Computed values

Crystal; Space group; Theory; Mean atomic volume [Å^3/atom]
LaNiC2; Amm2, orthorhombic; r2SCAN; 14